Computed values

[r2SCAN+rVV10] TlHf4Te5 (No. 187): incompressibility = 72 GPa
[r2SCAN+rVV10] ZnAl2SnSb4 (I-4): crystal density = 5.00 g/cm3, energy above the convex hull of competing phases = 4 meV atom⁻¹, cohesive energy = 3.13 eV per atom
[DFT (r2SCAN)] KLiSi10O21 (No. 13): incompressibility = 41 GPa
[DFT (r2SCAN)] W6Re2PtC7 (No. 164): cell volume per atom = 10.9 Å^3/atom
[DFT (r2SCAN)] K2Ge2SiO7 (No. 4): calculated band gap = 3.86 eV
[DFT (r2SCAN)] YPdIn2(112) surface (No. 63): γ_surf = 1.09 J/m^2
[DFT (r2SCAN)] CaLaAlHfO6 (No. 7): STH binding energy = 0.56 eV, energy of the self-trapped hole level above the valence band maximum = 1.57 eV
[DFT (r2SCAN)] PdAu6In(114) surface (No. 139), slab: large: hydrogen adsorption energy calculated with the r²SCAN functional = -0.02 eV, oxygen adsorption energy calculated with the r²SCAN functional = 1.55 eV, r²SCAN adsorption energy difference ΔE_H* − ΔE_O* = -1.57 eV